First-principles data

| Compound | System | Method | Remark | Result |
|---|---|---|---|---|
| amorphous 1:4:1 indium-gallium-zinc oxide | O atom (bonded to 1 In and 2 Ga; 2.69 Å from the defect) at an O vacancy holding two H (charge +2; as one H on metal and a hydroxyl; the missing O was bonded to 1 In, 1 Ga and 1 Zn; nearest metals Ga at 2.1 Å, Zn at 2.2 Å, In at 2.7 Å, Ga at 2.8 Å and Zn at 3.1 Å) | LAK on r²SCAN geometries | such values missed their lab check; a learned potential made the glass | electric quadrupole coupling constant C_Q of the O-17 nucleus 5.57 MHz |
| amorphous 2:1:3 indium-gallium-zinc oxide | O atom (bonded to 1 In, 2 Ga and 1 Zn; 2.76 Å from the defect) at interstitial H (charge -1; as a hydroxyl; nearest metals Zn at 2.4 Å, Ga at 2.5 Å, Ga at 2.5 Å, Ga at 2.6 Å and Zn at 3.3 Å) | LAK on r²SCAN geometries | such values missed their lab check; a learned potential made the glass; metals trap two of the electrons, and in HSE06 such forms are almost never as stable as charge +1; includes a lasting rearrangement of the glass | electric quadrupole coupling constant C_Q of the O-17 nucleus -4.02 MHz |
| amorphous indium-zinc oxide (1:1 In:Zn) | O atom (bonded to 2 In and 2 Zn; 3.67 Å from the defect) at interstitial H (charge -1; as H on metal; nearest metals Zn at 1.6 Å, Zn at 1.7 Å, In at 3.3 Å, Zn at 3.5 Å and In at 3.6 Å) | LAK on r²SCAN geometries | such values missed their lab check; a learned potential made the glass; usually not the lowest form at this charge | electric quadrupole coupling constant C_Q of the O-17 nucleus -1.34 MHz |
| amorphous indium-zinc oxide (1:5 In:Zn) | O atom (neighbours Zn at 1.90 Å (which has 3 O), Zn at 2.02 Å (4 O), Zn at 2.09 Å (4 O), In at 2.24 Å (5 O); 2.25 Å from the defect) at an O vacancy holding one H (charge +1; as H on metal; the missing O was bonded to 4 Zn; nearest metals Zn at 1.9 Å, Zn at 2.0 Å, Zn at 2.1 Å, Zn at 2.1 Å and Zn at 3.5 Å) | HSE06 on r²SCAN geometries | such values missed their lab check; a learned potential made the glass; the sign means little, as η is near 1 | electric quadrupole coupling constant C_Q of the O-17 nucleus 2.21 MHz; asymmetry parameter η of the electric field gradient tensor 0.84 |
| amorphous indium-gallium oxide (1:1 In:Ga) | O atom (bonded to 1 In and 2 Ga; 3.18 Å from the defect) at an O vacancy holding two H (charge +2; as one H on metal and a hydroxyl; the missing O was bonded to 3 Ga; nearest metals Ga at 1.9 Å, Ga at 2.0 Å, Ga at 2.4 Å, In at 3.3 Å and Ga at 3.3 Å) | DFT (r2SCAN) | such values missed their lab check; a learned potential made the glass | electric quadrupole coupling constant C_Q of the O-17 nucleus 5.54 MHz; asymmetry parameter η of the electric field gradient tensor 0.74 |
| amorphous indium-zinc oxide (2:1 In:Zn) | O atom (bonded to 2 In and 2 Zn; 3.80 Å from the defect) at interstitial H (charge -1; as a hydroxyl; nearest metals Zn at 2.1 Å, Zn at 2.4 Å, In at 2.7 Å, In at 2.8 Å and In at 2.9 Å) | HSE06 on r²SCAN geometries | such values missed their lab check; a learned potential made the glass; it may ionize in a larger cell; metals trap two of the electrons, and in HSE06 such forms are almost never as stable as charge +1 | electric quadrupole coupling constant C_Q of the O-17 nucleus 2.13 MHz |
| amorphous indium-zinc oxide (1:2 In:Zn) | O atom (bonded to 1 In and 3 Zn; 3.57 Å from the defect) at an O vacancy (charge +2; the missing O was bonded to 2 In and 2 Zn; nearest metals Zn at 1.9 Å, In at 1.9 Å, Zn at 2.0 Å, In at 2.5 Å and Zn at 3.0 Å) | HSE06 on r²SCAN geometries | such values missed their lab check; a learned potential made the glass | electric quadrupole coupling constant C_Q of the O-17 nucleus -2.05 MHz |
| Ga2O3 in the amorphous phase | O atom (bonded to 3 Ga; 3.47 Å from the defect) at an O vacancy holding one H (charge +1; as H on metal; the missing O was bonded to 3 Ga; nearest metals Ga at 1.8 Å, Ga at 2.1 Å, Ga at 2.4 Å, Ga at 3.2 Å and Ga at 3.5 Å) | DFT (r2SCAN) | such values missed their lab check; a learned potential made the glass | electric quadrupole coupling constant C_Q of the O-17 nucleus 4.66 MHz; asymmetry parameter η of the electric field gradient tensor 0.42 |
| amorphous indium-gallium oxide (1:5 In:Ga) | O atom (bonded to 1 In and 2 Ga; 3.51 Å from the defect) at interstitial H (charge -1; as H on metal; nearest metals Ga at 1.6 Å, Ga at 2.9 Å, In at 3.4 Å, In at 3.4 Å and Ga at 3.5 Å) | LAK on r²SCAN geometries | such values missed their lab check; a learned potential made the glass; usually not the lowest form at this charge | electric quadrupole coupling constant C_Q of the O-17 nucleus 4.90 MHz |
| amorphous gallium-zinc oxide (1:1 Ga:Zn) | O atom (bonded to 2 Ga and 1 Zn; 1.84 Å from the defect) at an O vacancy (charge +2; the missing O was bonded to 3 Ga; nearest metals Ga at 1.8 Å, Ga at 1.8 Å, Ga at 2.3 Å, Zn at 3.3 Å and Zn at 3.4 Å) | LAK on r²SCAN geometries | such values missed their lab check; a learned potential made the glass; includes a lasting rearrangement of the glass | electric quadrupole coupling constant C_Q of the O-17 nucleus 5.52 MHz |
| amorphous indium-gallium oxide (1:2 In:Ga) | O atom (bonded to 2 In and 1 Ga at 1.79 to 2.23 Å), defect-free, quenched sample 4 | HSE06 on r²SCAN geometries | such values missed their lab check; a learned potential made the glass | electric quadrupole coupling constant C_Q of the O-17 nucleus 5.63 MHz |
| amorphous indium-zinc oxide (1:3 In:Zn) | O atom (bonded to 1 In and 3 Zn at 1.96 to 2.23 Å), defect-free, quenched sample 7 | DFT (r2SCAN) | such values missed their lab check; a learned potential made the glass | electric quadrupole coupling constant C_Q of the O-17 nucleus -2.21 MHz; asymmetry parameter η of the electric field gradient tensor 0.61 |
| amorphous Ga-Zn oxide (Ga:Zn = 1:5) | O atom (bonded to 1 Ga and 3 Zn; 2.85 Å from the defect) at interstitial H (charge -1; as a hydroxyl; nearest metals Zn at 2.3 Å, Zn at 2.3 Å, Ga at 2.4 Å, Zn at 2.4 Å and Zn at 2.6 Å) | LAK on r²SCAN geometries | such values missed their lab check; a learned potential made the glass; it may ionize in a larger cell; metals trap two of the electrons, and in HSE06 such forms are almost never as stable as charge +1 | electric quadrupole coupling constant C_Q of the O-17 nucleus 2.73 MHz |
| amorphous In-Ga-Zn oxide (In:Ga:Zn = 2:1:1) | O atom (bonded to 1 In, 1 Ga and 1 Zn; 3.72 Å from the defect) at an O vacancy (charge 0; the missing O was bonded to 3 In and 1 Zn; nearest metals In at 1.8 Å, Zn at 2.1 Å, In at 2.3 Å, In at 2.3 Å and Ga at 3.3 Å) | DFT (r2SCAN) | such values missed their lab check; a learned potential made the glass | electric quadrupole coupling constant C_Q of the O-17 nucleus 4.84 MHz; asymmetry parameter η of the electric field gradient tensor 0.88 |
| amorphous 1:2:1 indium-gallium-zinc oxide | O atom (bonded to 2 In and 2 Zn; 3.68 Å from the defect) at an O vacancy holding one H (charge +1; as H on metal; the missing O was bonded to 1 In, 1 Ga and 1 Zn; nearest metals Ga at 1.8 Å, Zn at 2.3 Å, In at 2.6 Å, Ga at 3.2 Å and Zn at 3.3 Å) | HSE06 on r²SCAN geometries | such values missed their lab check; a learned potential made the glass | electric quadrupole coupling constant C_Q of the O-17 nucleus -1.01 MHz |
| amorphous In-Ga-Zn oxide (In:Ga:Zn = 2:3:1) | O atom (bonded to 1 In, 1 Ga and 2 Zn; 3.28 Å from the defect) at interstitial H (charge -1; as H on metal; nearest metals Zn at 1.6 Å, Zn at 1.8 Å, In at 2.6 Å, Ga at 3.1 Å and Ga at 3.4 Å) | HSE06 on r²SCAN geometries | such values missed their lab check; a learned potential made the glass; usually not the lowest form at this charge; includes a lasting rearrangement of the glass | electric quadrupole coupling constant C_Q of the O-17 nucleus 2.53 MHz |
| amorphous gallium-zinc oxide (5:1 Ga:Zn) | O atom (bonded to 2 Ga and 1 Zn; 3.42 Å from the defect) at an O vacancy (charge 0; the missing O was bonded to 1 Ga and 2 Zn; nearest metals Ga at 1.5 Å, Zn at 1.6 Å, Zn at 2.5 Å, Ga at 3.2 Å and Ga at 3.5 Å) | DFT (r2SCAN) | such values missed their lab check; a learned potential made the glass | electric quadrupole coupling constant C_Q of the O-17 nucleus 5.52 MHz; asymmetry parameter η of the electric field gradient tensor 0.83 |
| amorphous 2:1:2 indium-gallium-zinc oxide | O atom (bonded to 2 Ga and 1 Zn; 3.88 Å from the defect) at an O vacancy (charge +2; the missing O was bonded to 2 In and 1 Zn; nearest metals In at 1.7 Å, In at 2.4 Å, Zn at 2.8 Å, Ga at 3.1 Å and Zn at 3.5 Å) | LAK on r²SCAN geometries | such values missed their lab check; a learned potential made the glass | electric quadrupole coupling constant C_Q of the O-17 nucleus 3.76 MHz |
| amorphous indium-gallium oxide (2:1 In:Ga) | O atom (bonded to 3 In; to 4 In without the defect; 3.14 Å from the defect) at an O vacancy (charge 0; the missing O was bonded to 2 In and 1 Ga; nearest metals In at 1.7 Å, In at 1.9 Å, Ga at 2.0 Å, In at 3.6 Å and In at 3.8 Å) | LAK on r²SCAN geometries | such values missed their lab check; a learned potential made the glass | electric quadrupole coupling constant C_Q of the O-17 nucleus -1.57 MHz |
| reduced-density amorphous InGaZnO4 (ρ = 4.75 g cm⁻³) | O atom (bonded to 2 In and 2 Zn; 3.93 Å from the defect) at an O vacancy (charge +2; the missing O was bonded to 2 In and 1 Ga; nearest metals Ga at 2.1 Å, In at 2.3 Å, In at 3.2 Å, In at 3.2 Å and Zn at 4.0 Å) | DFT (r2SCAN) | such values missed their lab check; a learned potential made the glass; includes a lasting rearrangement of the glass | electric quadrupole coupling constant C_Q of the O-17 nucleus 2.09 MHz; asymmetry parameter η of the electric field gradient tensor 0.80 |
| amorphous 10:1:1 indium-gallium-zinc oxide | O atom (bonded to 4 In; 2.94 Å from the defect) at interstitial H (charge -1; as a hydroxyl; nearest metals Ga at 2.7 Å, Zn at 2.7 Å, In at 2.8 Å, In at 3.0 Å and In at 3.2 Å) | LAK on r²SCAN geometries | such values missed their lab check; a learned potential made the glass; it may ionize in a larger cell; metals trap two of the electrons, and in HSE06 such forms are almost never as stable as charge +1; includes a lasting rearrangement of the glass | electric quadrupole coupling constant C_Q of the O-17 nucleus 1.67 MHz |
| In2O3 in the amorphous phase | O atom (bonded to 4 In; 2.94 Å from the defect) at an O vacancy holding one H (charge +1; as H on metal; the missing O was bonded to 4 In; nearest metals In at 1.9 Å, In at 2.2 Å, In at 2.2 Å, In at 2.7 Å and In at 3.4 Å) | DFT (r2SCAN) | such values missed their lab check; a learned potential made the glass | electric quadrupole coupling constant C_Q of the O-17 nucleus -1.14 MHz; asymmetry parameter η of the electric field gradient tensor 0.81 |
| amorphous 3:1:1 indium-gallium-zinc oxide | O atom (bonded to 3 In and 1 Zn; 3.87 Å from the defect) at an O vacancy (charge 0; the missing O was bonded to 4 In; nearest metals In at 1.9 Å, In at 2.3 Å, In at 2.6 Å, In at 2.6 Å and In at 2.8 Å) | LAK on r²SCAN geometries | such values missed their lab check; a learned potential made the glass; it may ionize in a larger cell | electric quadrupole coupling constant C_Q of the O-17 nucleus 3.46 MHz |
| amorphous gallium-zinc oxide (2:1 Ga:Zn) | O atom (bonded to 1 Ga and 2 Zn at 1.82 to 1.91 Å) (the higher in coupling of 2 such), defect-free, quenched sample 4 | DFT (r2SCAN) | such values missed their lab check; a learned potential made the glass | electric quadrupole coupling constant C_Q of the O-17 nucleus 5.85 MHz; asymmetry parameter η of the electric field gradient tensor 0.46 |